Calculations on Sb_Ni in NiSi(010) (Ni/Si-terminated, site depth 0.1 Å) (axes b < a < c, Sb relaxes off the site) with r2SCAN+rVV10 on rescaled rev-vdW-DF2 geometries (remark: the same calculation in rev-vdW-DF2 missed its lab check on pure metals) yield a substitution energy (Sb taken from gaseous SbH3 minus 3/2 H2, Ni returned to ferromagnetic solid Ni) of -1.28 eV and a segregation energy (from the like site 5.0 Å deep, negative if this site is favored) of -4.74 eV.

With r2SCAN, we obtain for Ar trapped at a vacancy of Si in Ni2Si in Pnma (Ar next to 10 Ni and 2 Si) (remark: not checked against measurements; the whole cell distorts with the interstitial, so it may depend much on the cell's size; the small cell strains the interstitial, raising its energy) a binding energy of interstitial Ar to the vacancy (positive if they attract, without zero-point energy) of 4.93 eV and a binding energy of interstitial Ar to the vacancy (positive if they attract, with zero-point energy) of 4.94 eV.

With HSE06, we obtain for a Pt-for-Ga substitution in zinc-blende gallium monophosphide (net spin 0 μB at charge -1 and 1 μB at charge -2) (remark: the spin is unsure) a mass-weighted displacement ΔQ between the charge states (-1/-2) of 4.48 amu^½ Å and a largest displacement of an atom between the charge states (-1/-2) of 0.21 Å.

Calculations on the reaction Ru(tmm)(CO)3* → Ru(tmm)(CO)2* + CO* on Al-terminated RuAl(100) precovered with 5.0 C2H5 per nm² (1.61 nm² cell, tmm: trimethylenemethane) with harmonic transition-state theory on RPBE//rev-vdW-DF2 (remark: DFT didn't follow the whole path; may be too fast, as any rise to the separated fragments isn't counted) yield a log10 of the reaction probability per collision from the gas (300 °C, if the layer doesn't block it) of -48.4.